Calculated properties

## alpha-cristobalite SiO2 (101) surface carrying 4.9 × 10¹⁴ single silanols/cm², band of the O-H stretch of weakly hydrogen-bonded OH bonded to Si (the higher in wavenumber of 2 such; one mode per cell) at the reacting site after the step Hf-O-H* + HfCl4 → Hf-O-HfCl3* + HCl (earlier: HfCl4 binds at O-H and loses Cl as HCl, then H2O replaces the grafted group's Cl with OH, releasing HCl (three times)), 1.6 nm² cell
rev-vdW-DF2 results
remark: the product may have lower forms
⟨d⟩ of the stretching bonds: 0.979 Å

## clean Si(111)-2×2 with adatoms, band of the Si-Si stretch of SiH2 bonded to Cl and Si (mixed with the motion of the slab's own bonds; one mode per cell) at the reacting site after the step SiH2Cl2(g) → SiH2Cl* + Cl* (at an adatom and the nearest rest atom (bare Si and bare Si)), 1.5 nm² cell
rev-vdW-DF2 results
remark: the product may have lower forms
⟨d⟩ of the stretching bonds: 2.355 Å